formula & space group & case & functional & remark & γ$_{surf}$ [J/m²] & measured \\
\hline
HfCuSiAs & P4/nmm & (100) surface, 7.2 Å film & PBEsol & - & 1.83 & - \\
ZnTe & F-43m & (110) surface, 17.1 Å film & Stillinger-Weber (force field) & - & 0.72 & surface energy = 0.56 J/m² ((110) face, fracture energy, fracture experiments) \\
MgPt2In & I4/mmm & (100) surface, 8.3 Å film & PET-OMat-S (machine-learned potential) & - & 1.03 & - \\
ScHfAg(001) surface & No. 62 & 18.1 Å film & r²SCAN & - & 2.19 & - \\
Co2Pt3 & I4/mmm & (110) surface, 5.7 Å film & PBEsol & - & 2.58 & - \\
RuIr$_{5}$(110) surface & No. 123 & 7.6 Å film & PET-OMat-S (machine-learned potential) & - & 2.97 & - \\
TaNbC2 & I41/amd & (001) surface, 11.1 Å film & HSE06 & doubtful: it includes the strain energy of another functional's geometry & 1.69 & - \\
Mg$_{2}$Ta$_{2}$O$_{7}$(010) surface & No. 2 & 10.3 Å film & MACE-MPA-0 (machine-learned potential) & - & 0.91 & - \\
NdH2O2Cl & P21/m & (010) surface, 3.8 Å film & MACE-MPA-0 (machine-learned potential) & - & 0.38 & - \\
tin monosulfide(001) surface & No. 129 & 23.0 Å film & HSE06 & doubtful: it includes the strain energy of another functional's geometry & -0.14 & - \\
Rh$_{3}$CuZn$_{2}$(010) surface & No. 65 & 6.3 Å film & PET-OMat-S (machine-learned potential) & - & 1.66 & - \\
HfCoSi(001) surface & No. 62 & 14.0 Å film & BEEF-vdW & doubtful: it includes the strain energy of another functional's geometry & 2.78 & - \\
Ba$_{2}$SrGe$_{6}$(100) surface & No. 71 & 7.0 Å film & PBEsol & - & 0.68 & - \\
BeZn$_{4}$S$_{5}$(11-20) surface & No. 160 & 5.6 Å film & HSE06 & - & 0.48 & - \\
ordered Mg$_{0.5}$Cd$_{0.5}$Te(11-20) surface & No. 160 & 9.2 Å film & mBEEF & doubtful: it includes the strain energy of another functional's geometry & 0.29 & - \\
Ba3Ga2Ge2 & Immm & (010) surface, 12.4 Å film & r²SCAN & - & 0.87 & - \\
TiAg$_{4}$(100) surface & No. 87 & 6.4 Å film & SevenNet-l3i5 (machine-learned potential) & - & 1.23 & - \\
HgTl(110) surface & No. 221 & 8.0 Å film & optB86b-vdW & doubtful: it includes the strain energy of another functional's geometry & 0.42 & - \\
RbKNaSb(110) surface & No. 216 & 8.6 Å film & r²SCAN & - & 0.30 & - \\
Mg$_{3}$ZnAl$_{3}$Ge$_{2}$(10-10) surface & No. 189 & 5.8 Å film & vdW-DF-cx & doubtful: it includes the strain energy of another functional's geometry & 1.02 & - \\
cobalt chromate(110) surface & No. 63 & 4.5 Å film & r²SCAN+rVV10 & doubtful: it includes the strain energy of another functional's geometry & 0.67 & - \\
CrAl(010) surface & No. 62 & 8.3 Å film & PBEsol & doubtful & 2.05 & - \\
Y$_{5}$Au$_{4}$Al(101) surface & No. 123 & 7.0 Å film & PBEsol & - & 1.41 & - \\
Pt$_{2}$Ni$_{3}$Sn$_{4}$(11-20) surface & No. 156 & 8.3 Å film & PBEsol & - & 1.28 & - \\